Relaxed structures from a DFT study of S on As's site next to interstitial H in GaAs (F-43m)

They can include metastable forms, forms that only their symmetry keeps from distorting, and reference structures, such as a clean host or a free molecule. Many lattices were held, and may come from another functional. Learned potentials proposed many of the starting structures, and made any amorphous part.

A supercell with the defect (107 As, 108 Ga, 1 H and 1 S atoms, charge +1, net moment 1 μB), relaxed in HSE06:
217
Lattice="0 0 -17.0037 17.0042 0 0 0 -17.0043 0" pbc="T T T"
Ga 0.005 -17 -17.002
Ga 11.339 -16.992 -16.995
Ga 14.174 -14.165 -17
Ga 8.508 -8.497 -16.987
Ga 14.205 -8.509 -16.969
Ga 0.013 -5.666 -16.995
Ga 11.349 -5.657 -16.964
Ga 2.84 -2.831 -17.001
Ga 8.498 -2.8 -16.969
Ga 14.179 -2.826 -16.995
As 1.419 -15.585 -15.586
As 7.086 -15.588 -15.59
As 12.757 -15.579 -15.583
As 4.251 -12.753 -15.591
As 15.588 -12.75 -15.586
As 9.92 -12.744 -15.596
As 1.417 -9.918 -15.589
As 7.085 -9.919 -15.588
As 12.753 -9.918 -15.586
As 4.26 -7.085 -15.597
As 9.922 -7.082 -15.575
As 15.605 -7.077 -15.569
As 7.086 -4.252 -15.587
As 1.425 -4.247 -15.583
As 12.767 -4.237 -15.567
As 4.254 -1.416 -15.586
As 9.927 -1.399 -15.57
As 15.593 -1.411 -15.581
Ga 8.5 -16.998 -14.164
Ga 14.173 -17 -14.165
Ga 0 -14.171 -14.17
Ga 5.665 -14.174 -14.176
Ga 11.337 -14.164 -14.171
Ga 2.831 -11.34 -14.176
Ga 8.502 -11.339 -14.172
Ga 14.17 -11.339 -14.168
Ga 0.007 -8.506 -14.163
Ga 5.666 -8.502 -14.171
Ga 11.341 -8.505 -14.163
Ga 2.841 -5.668 -14.171
Ga 8.5 -5.664 -14.164
Ga 14.179 -5.666 -14.157
Ga 0.004 -2.832 -14.165
Ga 5.666 -2.835 -14.169
Ga 11.339 -2.826 -14.157
Ga 2.834 0 -14.17
As 4.251 -15.589 -12.755
As 9.922 -15.59 -12.756
As 15.588 -15.585 -12.751
As 1.415 -12.753 -12.755
As 7.082 -12.76 -12.763
As 12.753 -12.751 -12.752
As 4.244 -9.921 -12.763
As 9.919 -9.921 -12.755
As 15.585 -9.918 -12.753
As 1.414 -7.082 -12.756
As 7.083 -7.085 -12.755
As 12.755 -7.085 -12.751
As 4.252 -4.251 -12.752
As 9.919 -4.249 -12.751
As 1.419 -1.416 -12.751
As 7.085 -1.419 -12.754
As 15.591 -4.247 -12.744
As 12.757 -1.413 -12.745
Ga 8.496 -14.185 -11.351
Ga 5.657 -11.347 -11.352
Ga 2.819 -8.509 -11.35
Ga 2.829 -14.175 -11.341
Ga 14.169 -14.171 -11.336
Ga 11.335 -11.337 -11.337
Ga 16.998 -11.34 -11.339
Ga 8.494 -8.511 -11.345
Ga 14.17 -8.503 -11.334
Ga -0.002 -5.668 -11.329
Ga 5.667 -5.67 -11.337
Ga 11.338 -5.667 -11.34
Ga 2.834 -2.836 -11.336
Ga 8.502 -2.834 -11.335
Ga 14.173 -2.831 -11.33
Ga 0 0 -11.336
Ga 5.664 -0.007 -11.34
Ga 11.337 -0.001 -11.329
As 1.415 -15.589 -9.919
As 7.082 -15.597 -9.926
As 12.753 -15.586 -9.917
As 4.244 -12.76 -9.926
As 9.92 -12.777 -9.943
As 15.583 -12.753 -9.919
As 1.407 -9.921 -9.926
As 7.073 -9.931 -9.938
As 12.751 -9.918 -9.917
As 4.227 -7.084 -9.943
As 9.914 -7.089 -9.933
As 15.577 -7.085 -9.91
As 1.417 -4.251 -9.917
As 7.086 -4.252 -9.917
As 12.751 -4.253 -9.916
As 4.25 -1.421 -9.92
As 9.919 -1.425 -9.911
As 15.588 -1.416 -9.916
Ga 5.657 -14.187 -8.513
Ga 11.335 -14.172 -8.502
Ga 16.998 -14.174 -8.505
Ga 8.479 -11.385 -8.55
Ga 2.818 -11.347 -8.513
Ga 14.168 -11.336 -8.501
Ga -0.002 -8.503 -8.504
Ga 5.621 -8.525 -8.55
Ga 11.315 -8.507 -8.516
Ga 2.832 -5.67 -8.503
Ga 8.497 -5.688 -8.516
Ga 14.16 -5.666 -8.493
Ga 0.001 -2.835 -8.504
Ga 5.668 -2.836 -8.502
Ga 11.338 -2.843 -8.494
Ga 2.83 -0.007 -8.505
Ga 8.502 -0.001 -8.504
Ga 14.169 0.001 -8.503
As 4.244 -15.597 -7.088
As 9.918 -15.589 -7.087
As 15.584 -15.588 -7.084
As 1.407 -12.76 -7.087
As 7.072 -12.772 -7.098
As 12.751 -12.751 -7.084
As 9.911 -9.98 -7.146
As 4.232 -9.931 -7.097
As 15.586 -9.919 -7.085
As 1.415 -7.086 -7.087
As 7.025 -7.092 -7.145
As 12.732 -7.104 -7.067
As 4.253 -4.252 -7.084
As 9.9 -4.27 -7.068
As 15.587 -4.251 -7.084
As 1.416 -1.419 -7.085
As 7.084 -1.417 -7.086
As 12.753 -1.417 -7.083
Ga 8.308 -8.698 -5.862
Ga 0.006 -16.998 -5.67
Ga 11.34 -16.998 -5.67
Ga 2.819 -14.185 -5.673
Ga 8.494 -14.179 -5.676
Ga 14.17 -14.169 -5.668
Ga 5.62 -11.385 -5.691
Ga 11.316 -11.35 -5.673
Ga 17.003 -11.338 -5.668
Ga 2.825 -8.511 -5.676
Ga 14.187 -8.497 -5.662
Ga 0.006 -5.664 -5.67
Ga 5.654 -5.688 -5.673
Ga 11.45 -5.553 -5.683
Ga 2.835 -2.834 -5.668
Ga 8.507 -2.816 -5.664
Ga 14.205 -2.8 -5.672
Ga 5.666 -0.001 -5.668
H 9.328 -7.686 -4.846
As 7.083 -15.589 -4.252
As 12.755 -15.586 -4.251
As 4.226 -12.777 -4.25
As 9.914 -12.767 -4.256
As 15.578 -12.744 -4.25
As 7.024 -9.98 -4.259
As 1.415 -9.921 -4.252
As 12.734 -9.902 -4.269
As 4.237 -7.089 -4.256
As 7.102 -4.269 -4.271
As 1.418 -4.249 -4.251
As 4.259 -1.425 -4.251
As 1.414 -15.59 -4.248
As 15.598 -7.082 -4.248
As 12.81 -4.195 -4.215
As 9.922 -1.405 -4.248
As 15.604 -1.399 -4.243
S 10.248 -6.756 -3.922
Ga 8.497 -11.35 -2.854
Ga 5.654 -8.507 -2.855
Ga 8.5 -16.998 -2.83
Ga 14.179 -16.992 -2.831
Ga -0.001 -14.163 -2.833
Ga 5.668 -14.172 -2.835
Ga 11.338 -14.174 -2.832
Ga 2.833 -11.337 -2.835
Ga 14.161 -11.328 -2.831
Ga 0.007 -8.505 -2.83
Ga 2.83 -5.667 -2.833
Ga 14.21 -5.657 -2.821
Ga 0.013 -2.826 -2.831
Ga 5.676 -2.843 -2.832
Ga 11.349 -2.794 -2.822
Ga 2.841 -0.001 -2.833
Ga 11.45 -8.517 -2.721
Ga 8.487 -5.552 -2.72
As 4.253 -15.586 -1.417
As 9.919 -15.585 -1.415
As 15.591 -15.579 -1.413
As 1.418 -12.751 -1.417
As 7.086 -12.751 -1.419
As 12.751 -12.751 -1.419
As 4.253 -9.918 -1.419
As 9.902 -9.901 -1.437
As 15.588 -9.918 -1.417
As 1.419 -7.085 -1.415
As 7.103 -7.104 -1.438
As 12.81 -7.051 -1.36
As 4.254 -4.253 -1.42
As 9.956 -4.195 -1.36
As 15.607 -4.237 -1.403
As 1.425 -1.413 -1.413
As 7.087 -1.417 -1.418
As 12.767 -1.397 -1.403
Ga 2.834 -14.171 -0.002
Ga 8.502 -14.169 0
Ga 0.002 -11.338 0
Ga 5.669 -11.336 -0.002
Ga 11.339 -11.328 -0.009
Ga 2.836 -8.503 0
Ga 5.677 -5.666 -0.01
Ga 5.667 0 -0.001
